DFT results

α-quartz SiO2 (P3221), Al on Si's site next to B on Si's site, charge -1, spin 1/2, about C1 symmetry, nucleus: O with 1 B at 1.44 Å and 1 Si at 1.60 Å, 2.3 Å from the atom with the most spin by HSE06 (remark: HSE06, which gave the structure, may spread the hole too far) -> isotropic ¹⁷O hyperfine coupling a -21.1 MHz, axial ¹⁷O hyperfine coupling b (A∥ = a + 2b) -13.7 MHz, quadrupole coupling eQVzz/h of ¹⁷O -5.93 MHz, field-gradient asymmetry η 0.22, net spin on the atom (in its Voronoi cell) 0.076 electrons, net s spin on the atom (in its PAW sphere) 0.003 electrons
monoclinic HfO2, hafnium-site iron, charge -2, spin 2, about C1 symmetry, nucleus: O with 3 Hf at 2.09 to 2.15 Å, 2.45 Å from the atom with the most spin by HSE06 -> isotropic ¹⁷O hyperfine coupling a -4.94 MHz, axial ¹⁷O hyperfine coupling b (A∥ = a + 2b) -1.36 MHz, quadrupole coupling eQVzz/h of ¹⁷O 1.52 MHz, field-gradient asymmetry η 0.52, net spin on the atom (in its Voronoi cell) 0.023 electrons, net s spin on the atom (in its PAW sphere) 0.002 electrons
α-Al2O3 (R-3c), C on Al's site, charge +3, spin 1, about C1 symmetry, nucleus: O with 3 Al at 1.88 to 2.00 Å, with the most spin, mean of 2 alike by r2SCAN on HSE06 geometries (remark: in a test radical the isotropic part was over 25% off the all-electron value) -> isotropic ¹⁷O hyperfine coupling a -43.3 MHz, axial ¹⁷O hyperfine coupling b (A∥ = a + 2b) -51.8 MHz